formula  system  method  remark  result
Si(100) 2×1 with each dimer OH-capped on one atom and H-capped on the other, the OH-capped atoms all on the same side of the row  etch step (*Si)2(*SiH)Si(OH) + HF(g) + H2O(g) → (*Si)2(*SiH)SiF + H2O(g) + H2O(g) (HF replacing OH, with H2O as the proton's relay), 1.18 nm² cell  RPBE//r²SCAN+rVV10  not checked against measurements  combined adsorption energy of the two reactant molecules before reaction (negative = exothermic) -0.72 eV; reaction energy ΔE = E(separated products) − E(separated reactants) -0.39 eV; ΔE from separated reactants to adsorbed products, prior to desorption -0.49 eV; desorption energy (E$_{des}$) of both product molecules 0.10 eV
(100) surface of Si$_{0.5}$Ge$_{0.5}$ in the 2×1 reconstruction with one H at each end of every dimer  etch step (*Si)2Ge(OH)2 + H2O(g) + H2O(g) → (*Si)Ge(OH)3 + *SiH + H2O(g) (H2O breaking the Ge-Si back bond, with a second H2O as the proton's relay; once the site has reacted with 1 H2O), at the Ge that starts bonded to O at 1.79, O at 1.81, Si at 2.40 and Si at 2.41 Å, whose 2.40 Å bond breaks, 1.22 nm² cell  rev-vdW-DF2//r²SCAN+rVV10  not checked against measurements; one random arrangement of the alloy  combined adsorption energy E$_{ads}$ of both molecules in the pre-reaction complex (negative if favourable) -1.06 eV; reaction energy ΔE$_{r}$ (free reactants → free products) 0.14 eV; reaction energy from separated reactants to separated products at the most favorable site found 0.02 eV; reaction energy before product desorption (relative to isolated reactants) -0.31 eV; desorption energy E$_{des}$ of the volatile product 0.45 eV
a-SiO$_{2}$ with a surface Si-CH$_{3}$ concentration of 4.1 × 10¹⁴ cm⁻²  etch step (*O)3Si(CH3) + HF(g) + H2O(g) → (*O)2SiF(CH3) + *OH + H2O(g) (HF breaking the Si-O back bond, with H2O as the proton's relay), at the Si that starts bonded to O at 1.62, O at 1.64, O at 1.67 and C at 1.85 Å, whose 1.62 Å bond breaks, 1.45 nm² cell  HSE06-D3(BJ)//r²SCAN+rVV10 with a ωB97M-V cluster correction  not checked against measurements; one patch of a glass that a learned potential made; one site of one small amorphous model  combined adsorption energy E$_{ads}$ of both molecules in the pre-reaction complex (negative if favourable) -1.00 eV
Ge(100)-2×1 with the dangling bond of every dimer atom saturated by one H  etch step (*Ge)2(*GeH)GeH + HF(g) + NH3(g) → (*Ge)2(*GeH)GeF + H2(g) + NH3(g) (HF replacing H, with NH3 as the proton's relay), 1.28 nm² cell  HSE06-D3(BJ)//r²SCAN+rVV10  not checked against measurements  combined adsorption energy E$_{ads}$ of both molecules in the pre-reaction complex (negative if favourable) -0.92 eV; reaction energy ΔE$_{r}$ (free reactants → free products) -0.21 eV; reaction energy before product desorption (relative to isolated reactants) -0.70 eV; combined desorption energy of the two volatile products 0.49 eV